Computed values

- amorphous indium gallium zinc oxide with an atomic ratio of In:Ga:Zn = 3:1:1, O atom (bonded to 1 In, 1 Ga and 1 Zn; 3.72 Å from the defect) at an O vacancy with one H 3.6 Å away (charge -1; as H on metal; the missing O was bonded to 2 In and 1 Zn; the metals nearest to the vacant site are In at 1.6 Å, In at 2.1 Å, In at 2.2 Å, Zn at 2.6 Å and Zn at 3.1 Å): DFT-r2SCAN (remark: not checked against measurements; a learned potential made the glass; it may ionize in a larger cell; metals trap two of the electrons, and in HSE06 such forms are almost never as stable as charge +1; without the cell's charged background, about 0.2 eV higher per unit of positive charge; with the core hole its sign may differ) initial-state O 1s binding-energy shift (relative to its element's mean in the defect-free film) -0.49 eV, initial-state O 1s binding-energy shift (relative to the same atom without the defect) 0.01 eV
- wurtzite ZnO, Cu-on-Zn substitution, charge +1, 2 unpaired electrons, no free-carrier scattering, 1e20 defects/cm³: r²SCAN + T-matrix and Boltzmann transport (remark: this method missed its lab check on dopants that give free carriers; the defect's scattering is probably a little low; leaves out scattering by the defect's spin or reorientation; the change in the bonds probably reaches beyond the atoms calculated; sensitive to a small gap between the defect's levels) lattice thermal conductivity at 300 K (perpendicular to c) 37.3 W/(m K), lattice thermal conductivity at 300 K (along c) 43.4 W/(m K)
- hexagonal AlN (space group P63mc), C_N at an a-type edge threading dislocation, Burgers vector 1/3⟨11-20⟩, line along [0001], glide plane (1-100), core structure: 4 ring, one defect per 10.0 Å of line: DFT-r2SCAN distance from C to its nearest atom (in the bulk, charge -1) 1.89 Å, Löwdin charge of C (in the bulk, charge -1) -1.23 e
- amorphous indium zinc oxide with an atomic In:Zn ratio of 2:1, Zn atom (bonded to 4 O at 1.91 to 2.03 Å), defect-free, quenched sample 6: HSE06 on r²SCAN geometries (remark: such values missed their lab check; a learned potential made the glass; the sign means little, as η is near 1) quadrupole coupling C_Q of ⁶⁷Zn -17.9 MHz
- the aqueous conversion of [Ge(C4H4O5)(OH)3]⁻ (trigonal bipyramidal, singlet, ligand bound by 1 alcohol O and 1 carboxyl O, protonated at carboxyl O) to [Ge(C4H3O5)(OH)2(H2O)]⁻ (octahedral, singlet, ligand bound by 1 alcohol O and 2 carboxyl O), balanced by liquid water; ligand, in any protonation state: L-malate: r²SCAN-D4/SMD//B3LYP-D4 with no outer waters (remark: not checked against measurements) standard Gibbs energy change at 25 °C 11.6 kJ/mol
- bare GaN(10-10), Cl atom (bonded to Cl) of intact adsorbed Cl2, coverage 1.01 per nm²: r²SCAN on r²SCAN+rVV10 geometries (remark: at best metastable, as a reacted form is lower; less sure, as electrons probably drifted into a level that the hole pulls down) Bader charge of Cl (with the core hole, counting its charge) 0.20 e, adsorbate's gain of Bader electrons with the core hole (which overstates the charge transfer) 0.55
- gaseous Cr(C2H4)(CO)5, name: pentacarbonyl(ethylene)chromium: binary-encounter-Bethe (BEB) theory on Hartree-Fock orbitals with an ωB97M-V threshold (remark: not checked against measurements; its ionization threshold is unsure) peak total electron-impact ionization cross section 20.9 Å², electron energy at the peak of the ionization cross section 94 eV
- AbbA CbA-stacked SnSSe/GaSe heterobilayer with SnSSe on top (Se-Sn-S from the bottom), sites lettered from the bottom, anions in capitals, strained to a common lattice: DFT (LDA) (remark: not checked against measurements) valence band maximum relative to the vacuum above -6.170 eV, conduction band minimum relative to the vacuum above -5.591 eV
- trigonal Ni2Al3 (space group P-3m1), Rh-on-Al substitution, the lowest of the inequivalent sites, rich limits set by the pure elements or spontaneous vacancies, ignoring other compounds: RPBE on r²SCAN geometries (remark: not checked against measurements) solution energy (Ni-rich, Rh from bulk Rh) 0.06 eV, solution energy (Al-rich, Rh from bulk Rh) 1.05 eV
- reaction Si2H6* → 2 SiH3* on Ni-terminated δ-Ni2Si(100) (axes b < a < c) precovered with 5.7 CO per nm², 1.05 nm² cell: harmonic transition-state theory on RPBE//rev-vdW-DF2 (remark: the layer rearranges into a higher form than its reference, and a lower one may exist) log10 of the backward rate constant in s⁻¹ (300 °C, per site at unit coverages) 0.8, log10 of the reaction probability per collision from the gas (300 °C, if the layer doesn't block it) -8.0
- α-quartz SiO2, C-on-O substitution neighboring K in an interstitial position, charge +1, spin 1, about C1 symmetry, nucleus: Si with 3 O at 1.59 to 1.63 Å and 1 C at 1.82 Å, 1.82 Å from the atom with the most spin: DD-PBE0 on HSE06 geometries net spin on the atom (in its Voronoi cell) 0.033 electrons
- diamond cubic Si (space group Fd-3m), B on Si's site next to interstitial C, net spin 0 μB at charge +1 and 1 μB at charge 0: DD-r²SCAN (remark: one vibration describes it poorly; such values missed their lab check) Huang Rhys factor (charge +1, from the geometry of charge 0) 1.7, effective phonon energy (charge +1, along the +1/0 configuration coordinate) 46 meV, Huang Rhys factor (charge 0, from the geometry of charge +1) 21, effective phonon energy (charge 0, along the +1/0 configuration coordinate) 47 meV
- amorphous Ga2O3, Ga atom (bonded to 4 O and 1 H; to 5 O without the defect; 2.08 Å from the defect) at an O vacancy holding one H (charge +1; as H on metal; the missing O was bonded to 3 Ga; nearest metals Ga at 1.9 Å, Ga at 2.1 Å, Ga at 2.1 Å, Ga at 3.0 Å and Ga at 3.2 Å): DFT-r2SCAN (remark: not checked against measurements; a learned potential made the glass; without the cell's charged background, about 0.2 eV higher per unit of positive charge; with the core hole its sign may differ) initial-state Ga 1s binding-energy shift (relative to its element's mean in the defect-free film) 0.11 eV, initial-state Ga 1s binding-energy shift (relative to the same atom without the defect) 0.59 eV
- reaction Ni(CH2CHCH2)(Cp)* → Ni(Cp)* + CH2CHCH2* on Si-terminated NiSi2(111) precovered with 5.2 CH2CHCH2 per nm², 1.15 nm² cell: harmonic transition-state theory on r²SCAN+rVV10//rev-vdW-DF2 (remark: the same calculation in rev-vdW-DF2 missed its lab check on clean surfaces' barriers; the barrier may be too high, as the path starts above the reactants' lowest state; counts from the reactant's rearranged layer; the top may be too high, as its layer is in a higher form than the reactant's; the search may have missed a lower arrangement of the layer; the path may rise further; a lower path may have been missed; only an estimate, as no saddle converged; may be too fast, as any rise to the separated fragments isn't counted) log10 of the reaction probability per collision from the gas (300 °C, if the layer doesn't block it) -34.0
- gaseous MoSCl, name: chlorosulfidomolybdenum: binary-encounter-Bethe (BEB) theory on G0W0 levels//ωB97X-D3(BJ) (remark: not checked against measurements) peak total electron-impact ionization cross section 12.9 Å², electron energy at the peak of the ionization cross section 64 eV
- AgScP2S6 monolayer, CuInP2S6 structure type, in a form with no polar shift, on the polar form's lattice: DFT-r2SCAN (remark: not checked against measurements; it has no polar well) energy relative to the polar form 0.07 meV per 10-atom cell
- amorphous In-Ga-Zn oxide (In:Ga:Zn = 10:1:1), O atom (bonded to 4 In; 2.47 Å from the defect) at interstitial H (charge +1; as a hydroxyl; nearest metals In at 2.5 Å, In at 2.6 Å, In at 2.6 Å, In at 2.8 Å and In at 3.1 Å): LAK on r²SCAN geometries (remark: such values missed their lab check; a learned potential made the glass; includes a lasting rearrangement of the glass) quadrupole coupling C_Q of ¹⁷O 3.20 MHz
- the reactant complex of the gas-phase ligand exchange Ti(CH3)Cl3 + AlH(CH3)2 → TiH(CH3)Cl2 + Al(CH3)2Cl, singlet: ωB97X-D3(BJ) Al-Cl distance (bond that the reaction forms) 3.83 Å, Al-Cl Mayer bond order (bond that the reaction forms) 0.00
- DB_As (back bonds to two Ga) near the interface between Al2O3 and (001)-oriented GaAs with As termination, 0.7 Å into the GaAs from interface 1, the upper As-terminated (001) face of GaAs against Al2O3, total charge 0, reaction: As-H + H′2 → As-H′ + HH′: DFT-r2SCAN (remark: one path at one site in one model; an end point may not be fully relaxed; more than one step, with one saddle converged; the path dips below its end; only H's modes are counted, with one too many at the saddle; not checked against measurements) zero-point correction to the forward barrier (with hydrogen) -0.142 eV, zero-point correction to the forward barrier (with deuterium) -0.101 eV, zero-point correction to the reverse barrier (with hydrogen) -0.139 eV, zero-point correction to the reverse barrier (with deuterium) -0.099 eV, zero-point correction to the reaction energy (with hydrogen) -0.003 eV, zero-point correction to the reaction energy (with deuterium) -0.002 eV
- N(CH3)2 ligand loss, Al(N(CH3)2)2(C5H4Et)(ads) → Al(N(CH3)2)(C5H4Et)(ads) + N(CH3)2(ads), on the Al-terminated NiAl(100) surface: harmonic transition-state theory on rev-vdW-DF2 (remark: this method missed its lab check on barriers; an adsorbate's ring lies on the surface, and has nearly left its metal) log10 of the forward rate constant in s⁻¹ (200 °C) 4.8, log10 of the forward rate constant in s⁻¹ (300 °C) 6.3, log10 of the forward rate constant in s⁻¹ (400 °C) 7.4, log10 of the backward rate constant in s⁻¹ (300 °C, per site at unit coverages) 3.4
- amorphous indium gallium zinc oxide with an atomic ratio of In:Ga:Zn = 2:1:2, O atom (bonded to 2 In, 1 Ga and 1 Zn; 3.18 Å from the defect) at interstitial H (charge -1; as a hydroxyl; nearest metals In at 2.6 Å, Zn at 2.6 Å, Zn at 2.6 Å, In at 2.7 Å and In at 2.8 Å): DFT-r2SCAN (remark: such values missed their lab check; a learned potential made the glass; it may ionize in a larger cell; metals trap two of the electrons, and in HSE06 such forms are almost never as stable as charge +1) quadrupole coupling C_Q of ¹⁷O -3.71 MHz, field-gradient asymmetry η 0.60
- splitting of SiH3N(CH3)2* into N(CH3)2* and SiH3* on the silicon-terminated (10-12) face of TaSi2 already carrying 7.9 adsorbed chlorine atoms per square nanometer, 1.53 nm² cell: harmonic transition-state theory on rev-vdW-DF2 (remark: this method missed its lab check on clean surfaces' barriers; the layer has a lower arrangement that the search missed; the surface itself rearranges; the layer rearranges into a higher form than its reference, and a lower one may exist; may include a further rebuilding of the surface; any barrier to entering the layer is left out; may be too fast, as any rise to the separated fragments isn't counted) log10 of the reaction probability per collision from the gas (300 °C, if the layer doesn't block it) -6.3
- reaction Ru(tmm)* → Ru* + tmm* on Al/Ru-terminated RuAl(110), tmm: trimethylenemethane: r²SCAN+rVV10//rev-vdW-DF2 (remark: this method puts whole depositions too far uphill; the slab's lower magnetic state isn't used) reaction energy (each species adsorbed separately) 0.48 eV
- rutile TiO2 (space group P42/mnm), vanadium (V, which isn't a vacancy) on Ti's site, charge -1, spin 1, about D2h symmetry, nucleus: V with 6 O at 2.00 to 2.01 Å, part of the defect and with the most spin: DD-PBE0 on HSE06 geometries (remark: transition-metal guests' couplings missed their lab check; the orbital term is left out, and may be large) isotropic ⁵¹V hyperfine coupling a -112 MHz, axial ⁵¹V hyperfine coupling b (A∥ = a + 2b) 29.4 MHz